Calculated properties

1. 4H-CSi, Rh substituting for Si, 4H polytype, hexagonal (h) Si site, charge +1, no free-carrier scattering, 1e20 defects/cm³, averaged over directions: PBEsol (partly with r²SCAN force constants) + T-matrix and Boltzmann transport (remark: the same calculation in r2SCAN missed its lab check on dopants that give free carriers; the defect's scattering is probably a little low; from a small supercell, whose images affect the defect strongly) lattice thermal conductivity κL at room temperature for a boundary mean free path of 20 nm 24.8 W/(m K), lattice thermal conductivity κL at room temperature for a boundary mean free path of 100 nm 52.4 W/(m K), lattice thermal conductivity κL at room temperature for a boundary mean free path of 1000 nm 85.7 W/(m K)